In3Ga5Se5S3 [P3m1], at p = 1 GPa by r2SCAN+D3(BJ) => volume strain εV -3.181 %
AsSeCl [P3m1], at p = 1 GPa by HSE06+D3 => volume strain εV -4.302 %
HfPtSSe3 [P3m1], at 6 GPa by r2SCAN+D3(BJ) => volume strain εV -11.25 %
MgZnO2 [P-6m2], at p = 4.5 GPa by GGA-PBEsol => volume strain εV -2.887 %
wurtzite magnesium telluride [P63mc], at p = 1 GPa by r²SCAN => volume strain εV -2.476 %
InGa2P3 [I-4m2], at p = 8 GPa by r²SCAN => volume strain εV -7.938 %
CIN [R3m], at p = 4 GPa by HSE06+D3 => volume strain εV -26.49 %
Ti2Pt2Ni2InAl [P-4m2], at p = 6 GPa by r²SCAN => volume strain εV -3.054 %
Pd2AuZn3 [P4/mmm], at 10 GPa by r²SCAN => volume strain εV -5.598 %
CuAuCdGeS3Te [P1], at 2 GPa by HSE => volume strain εV -3.525 %
magnesium carbodiimide (MgCN2) [P63/mmc], at p = 1.5 GPa by r²SCAN => volume strain εV -1.464 %
AuIn3As2Te2 [P-4m2], at p = 6 GPa by r²SCAN => volume strain εV -8.702 %
V4MoAl [P4/mmm], at p = 6 GPa by r²SCAN => volume strain εV -2.978 %
GaAl2P3 [P3m1], at 1.5 GPa by r²SCAN => volume strain εV -1.600 %
Mn4Fe2GeSi [P-4m2], at p = 4 GPa by r²SCAN (remark: doubtful) => volume strain εV -3.089 %
Mg2SnSiN4 [I-42m], at p = 8 GPa by r²SCAN => volume strain εV -4.353 %
rhombohedral graphite (carbon) [R-3m], at p = 4 GPa by r2SCAN+rVV10 => volume strain εV -6.527 %
Be2Zn3SSe4 [R3m], at 4 GPa by r²SCAN => volume strain εV -4.850 %
MgZr2Rh [P4mm], at p = 1.5 GPa by r²SCAN => volume strain εV -1.518 %
Si3C [P3m1], at p = 3 GPa by r²SCAN => volume strain εV -2.453 %
chalcopyrite CGSe, at p = 2 GPa by r²SCAN => volume strain εV -2.629 %
Ru5Ni [P-6m2], at p = 10 GPa by r²SCAN => volume strain εV -2.937 %
Al5P2As2Sb [R3m], at p = 6 GPa by r²SCAN => volume strain εV -6.675 %
Ga2AlAs3 [I-4m2], at 1.5 GPa by r²SCAN => volume strain εV -1.915 %
CsPbO6I [P312], at p = 10 GPa by r²SCAN => volume strain εV -15.78 %
HgZnSe2 [P-4m2], at 4.5 GPa by r²SCAN => volume strain εV -6.479 %
Al2NP [R3m], at p = 7.5 GPa by r²SCAN => volume strain εV -5.368 %
GaAlB3N5 [R3m], at 10 GPa by r²SCAN => volume strain εV -3.356 %
AlBN2 [P-4m2], at 2.5 GPa by r²SCAN => volume strain εV -0.879 %
wulfenite (lead molybdenum oxide) [I41/a], at p = 3 GPa by r²SCAN => volume strain εV -3.615 %
NbS2 [R-3m], at 0.5 GPa by r2SCAN+D3(BJ) => volume strain εV -1.173 %
BaMn2Bi2 [I4/mmm], at 1 GPa by r²SCAN => volume strain εV -2.517 %